Simulation summary

Formula  Space group  Theory  Result
C32H37BrO5  P1  r²SCAN+rVV10  mean Bader basin volume (C) 9.0 Å³; mean Bader basin volume (H) 6.9 Å³; mean Bader basin volume (O) 15.2 Å³; mean Bader basin volume (Br) 35.1 Å³
B4GdOs  Pbam  DFT (r2SCAN)  mean Bader basin volume (Gd) 14.0 Å³; mean Bader basin volume (Os) 15.3 Å³; mean Bader basin volume (B) 8.2 Å³
Ge4Mo9W3  Pm  DFT (r2SCAN)  mean Bader basin volume (W) 16.0 Å³; mean Bader basin volume (Mo) 14.8 Å³; mean Bader basin volume (Ge) 15.1 Å³
Y2BiPaO8  P2/m  DFT (r2SCAN)  mean Bader basin volume (Y) 11.9 Å³; mean Bader basin volume (Bi) 13.4 Å³; mean Bader basin volume (Pa) 14.9 Å³; mean Bader basin volume (O) 12.9 Å³
Al2ScZr  Cmmm  DFT (r2SCAN)  mean Bader basin volume (Sc) 12.6 Å³; mean Bader basin volume (Zr) 18.1 Å³; mean Bader basin volume (Al) 23.2 Å³
Ag2Cl6LaTl  R3  r²SCAN+rVV10  mean Bader basin volume (Tl) 32.3 Å³; mean Bader basin volume (Ag) 19.4 Å³; mean Bader basin volume (La) 21.5 Å³; mean Bader basin volume (Cl) 30.8 Å³
Cu3Pt  I4/mmm  DFT (r2SCAN)  mean Bader basin volume (Pt) 17.8 Å³; mean Bader basin volume (Cu) 10.8 Å³
F6MoNa2  P4_2/mnm  r²SCAN+U  mean Bader basin volume (Na) 8.2 Å³; mean Bader basin volume (Mo) 10.7 Å³; mean Bader basin volume (F) 16.6 Å³
O6TlY3  R-3  DFT (r2SCAN)  mean Bader basin volume (Tl) 15.9 Å³; mean Bader basin volume (Y) 13.1 Å³; mean Bader basin volume (O) 15.8 Å³
Cs3BiSe3  P213  r²SCAN+rVV10  mean Bader basin volume (Cs) 39.8 Å³; mean Bader basin volume (Bi) 37.5 Å³; mean Bader basin volume (Se) 44.8 Å³
CoHfMgRh  P4mm  DFT (r2SCAN)  mean Bader basin volume (Mg) 5.5 Å³; mean Bader basin volume (Hf) 13.2 Å³; mean Bader basin volume (Co) 19.8 Å³; mean Bader basin volume (Rh) 23.4 Å³
rutile-type ZrO2  P42/mnm  DFT (r2SCAN)  mean Bader basin volume (Zr) 10.2 Å³; mean Bader basin volume (O) 14.2 Å³